Formula & Space group & System & Method & Remark & Highest phonon wavenumber at q = 0 (without LO–TO splitting) [cm^-1] \\
\hline
FeCoNi & Pnma, No. 62 & - & PET-OMat-S (machine-learned potential) & without LO-TO splitting & 291 \\
Ti3Cu2Al & P4/mmm & - & DFT-PBEsol & without LO-TO splitting & 323 \\
Gd3Se2F4 & I4/mmm, No. 139 & - & DFT-r2SCAN & without LO-TO splitting & 348 \\
Li2CuIn & F-43m, No. 216 & - & DFT-PBEsol & without LO-TO splitting & 398 \\
La2CrCu3P4 & P-4m2, No. 115 & - & MACE-MPA-0 (machine-learned potential) & without LO-TO splitting & 265 \\
RbLiTeBr4Cl2 & C2, No. 5 & - & DFT-r2SCAN & without LO-TO splitting & 278 \\
Rb3LiAg2Bi2 & Pm, No. 6 & - & PET-OMat-S (machine-learned potential) & without LO-TO splitting & 202 \\
Hg5ZnS4Te2 & P3m1, No. 156 & - & DFT-r2SCAN & without LO-TO splitting & 308 \\
CsSnSbBr6 & P312, No. 149 & - & PET-OMat-S (machine-learned potential) & without LO-TO splitting & 162 \\
Ti3Ni13 & P-6m2, No. 187 & - & MACE-MPA-0 (machine-learned potential) & without LO-TO splitting & 267 \\
Co4Ag3 & I4/mmm, No. 139 & - & EAM (force field) & without LO-TO splitting & 259 \\
CaTiH6 & R-3 & - & DFT (LDA) & without LO-TO splitting & 1634 \\
Ga4Si3GeO14 & R-3m, No. 166 & - & MACE-MPA-0 (machine-learned potential) & without LO-TO splitting & 1115 \\
ZrTiSi & I4/mmm, No. 139 & - & PET-OMat-S (machine-learned potential) & without LO-TO splitting & 331 \\
Ga6O & R-3m & - & MACE-MPA-0 (machine-learned potential) & without LO-TO splitting & 506 \\
Sr2AgTl & P21/m & - & DFT-PBEsol & without LO-TO splitting & 120 \\
CsAgCdSe2 & I-4m2, No. 119 & - & DFT-PBEsol & without LO-TO splitting & 162 \\
C4H5BrN2O & P-1, No. 2 & under 2 GPa pressure & r2SCAN+D3(BJ) & without LO-TO splitting & 3632 \\
MnCr6Al5 & Cmmm, No. 65 & - & MACE-MPA-0 (machine-learned potential) & without LO-TO splitting & 344 \\
C8H18N2Te4 & C2/m, No. 12 & - & rVV10 & without LO-TO splitting & 3014 \\
hcp indium & P63/mmc, No. 194 & - & SevenNet-l3i5 (machine-learned potential) & doubtful: it relaxed to a cell whose proportions differ from the given one's by over 8%; without LO-TO splitting & 57 \\
Lu6O3N2 & C2/m & - & DFT-PBEsol & without LO-TO splitting & 493 \\
Mg6TiO8 & Fm-3m, No. 225 & - & DFT-r2SCAN & without LO-TO splitting & 671 \\
Cd5Hg2S7 & R3m, No. 160 & - & Stillinger-Weber (force field) & without LO-TO splitting & 380 \\
NbSn3S5Se3 & Cm, No. 8 & - & SevenNet-0 (machine-learned potential) & without LO-TO splitting & 291 \\
InYAl2N4 & P3m1 & - & DFT-PBEsol & without LO-TO splitting & 771 \\
BaPtTeS6 & P312, No. 149 & - & MACE-MPA-0 (machine-learned potential) & without LO-TO splitting & 340 \\
PbGe7SeTe7 & Cm, No. 8 & - & PET-OMat-S (machine-learned potential) & without LO-TO splitting & 180 \\
MgIn2SiO6 & R-3, No. 148 & - & DFT-PBEsol & without LO-TO splitting & 720 \\
TiIr2 & Pnma, No. 62 & - & PET-MAD-S 1.6 (machine-learned potential) & without LO-TO splitting & 289 \\
C10H8Br2Cl2N2Pd & P-1, No. 2 & under 2 GPa pressure & HSE06+D3(BJ) & without LO-TO splitting & 3278 \\
U2Mn & P6/mmm, No. 191 & - & DFT-r2SCAN & doubtful; without LO-TO splitting & 218 \\